HSE06-D3//r2SCAN+rVV10 gives propene adsorbed on hydroxylated α-Al2O3(0001), with 15.3 bridging OH per nm² (non-dissociative adsorption, θ = 0.73 nm⁻²) (remark: not checked against measurements) an adsorbate binding energy E_b (more negative = stronger binding) of -0.44 eV.
RPBE-D3//r2SCAN+rVV10 gives phenol adsorbed on Si(100)-(2×1), with one OH and one H on each dimer, and every OH on the same side of the row (non-dissociative adsorption, θ = 0.85 nm⁻²) (remark: not checked against measurements) an adsorbate binding energy E_b (more negative = stronger binding) of -0.75 eV.
r2SCAN+rVV10//rev-vdW-DF2 gives Al(EtCp)Cl2 adsorbed on Al/Ni-terminated NiAl(110) (remark: the same calculation in rev-vdW-DF2 missed its lab check) an adsorption energy ΔE_ads (exothermic negative) of -1.76 eV and an E_form using solid Al and CH₄, HCl and H₂ gases as references of 3.69 eV.
vdW-DF2 predicts that InMe3 adsorbed on Ru(0001), with a quarter layer of O in hcp hollows (2×2) (non-dissociative adsorption, θ = 0.99 nm⁻²) (remark: not checked against measurements; at best metastable, as a reacted form is lower in r2SCAN+rVV10) has an adsorbate binding energy E_b (more negative = stronger binding) of -0.73 eV.
RPBE//rev-vdW-DF2 gives Mo(PF3)6 adsorbed on Si-terminated tetragonal MoSi2(112) precovered with 15.7 Si per nm² (1.65 nm² cell) (remark: the same calculation in rev-vdW-DF2 missed its lab check on clean surfaces; the surface itself rearranges; the layer rearranges into a lower form than its reference; the search may have missed a lower arrangement of the layer; the layer is metastable) an adsorption energy ΔE_ads (exothermic negative) of -0.24 eV and an adsorption energy relative to that on the clean surface (positive = destabilized) of -0.58 eV.
ωB97M-V//r2SCAN+rVV10 gives SiMe3(NMe2) adsorbed on fluorinated wurtzite ZnO(10-10), with 11.9 F per nm² (coverage 0.75 per nm², intact) (remark: not checked against measurements; the surface is metastable, as it has a lower form; a bond of the surface opens) an adsorbate binding energy E_b (more negative = stronger binding) of -1.61 eV.
RPA+rSE@PBEsol//r2SCAN+rVV10 gives AlMe3 adsorbed on α-quartz SiO2(0001) with 9.7 geminal silanols per nm² (non-dissociative adsorption, θ = 0.70 nm⁻²) (remark: not checked against measurements; counts from the monomer, though the vapour can be largely dimers) an adsorbate binding energy E_b (more negative = stronger binding) of -0.92 eV.
ωB97M-V//r2SCAN+rVV10 predicts that HfF₄/a-HfO₂ with 6.7 surface OH groups per nm² (non-dissociative adsorption, θ = 0.84 nm⁻²) (remark: not checked against measurements; one small patch, and a learned potential made the glass) has an adsorbate binding energy E_b (more negative = stronger binding) of -3.54 eV.
RPBE//rev-vdW-DF2 predicts that Al(Me-amd)(CH3)2 adsorbed on Ni(111) (Me-amd: N,N'-dimethylacetamidinate) (remark: the same calculation in rev-vdW-DF2 missed its lab check) has an adsorption energy ΔE_ads (exothermic negative) of 0.36 eV and an E_form using solid Al and CH₄, NH₃ and H₂ gases as references of 5.99 eV.
HSE06-D3//r2SCAN+rVV10 gives HfCp2Cl2 adsorbed on bare Cu2O(111) (non-dissociative adsorption, θ = 0.81 nm⁻²) (remark: not checked against measurements; partly dissociated, with a bond stretched by over 18%) an adsorbate binding energy E_b (more negative = stronger binding) of -3.35 eV.
rev-vdW-DF2 gives Si(nPr)(OMe)3 adsorbed on bare β-Mo2N(001) (coverage 0.69 per nm², intact) (remark: the same calculation in r2SCAN+rVV10 missed its lab check; the surface is metastable, as it has a lower form) an adsorbate binding energy E_b (more negative = stronger binding) of -2.11 eV.
RPBE-D3//r2SCAN+rVV10 predicts that HfCp(NMe2)3 adsorbed on amorphous InGaZnO4 with 6.9 OH per nm² (non-dissociative adsorption, θ = 0.86 nm⁻²) (remark: not checked against measurements; one small patch, and a learned potential made the glass; the surface is metastable, as it has a lower form) has an adsorbate binding energy E_b (more negative = stronger binding) of -2.22 eV.
rev-vdW-DF2 gives adsorbed N atom on the bare (111) surface of iridium (areal density of adsorbates: 0.98 nm⁻²) (remark: the same calculation in r2SCAN+rVV10 missed its lab check) an adsorbate binding energy E_b (more negative = stronger binding) of -5.37 eV and an adsorption energy using one-half the total energy of free N₂ as the zero of -0.22 eV.
optB88-vdW//rev-vdW-DF2 gives the MoO₂Cl adsorbate on Mo(110) (remark: the same calculation in rev-vdW-DF2 missed its lab check; some starts fell apart, so it may be short-lived) an adsorption energy ΔE_ads (exothermic negative) of -5.48 eV and an E_form using solid Mo and HCl, H₂O and H₂ gases as references of -4.02 eV.
rev-vdW-DF2 predicts that cyclo[CH2CH2CH2CH2CH2] adsorbed on Si-terminated PtSi(011) (axes b < a < c) (remark: this method missed its lab check) has an adsorption energy ΔE_ads (exothermic negative) of -0.43 eV and a formation energy relative to CH₄(g) and H₂(g) of 3.03 eV.
ωB97M-V//r2SCAN+rVV10 predicts that SiH3(NMe2) adsorbed on fluorinated β-Ga2O3(010), with 2.9 terminal F and 8.7 bridging F per nm² (non-dissociative adsorption, θ = 0.73 nm⁻²) (remark: not checked against measurements; the surface is metastable, as it has a lower form) has an adsorbate binding energy E_b (more negative = stronger binding) of -1.71 eV.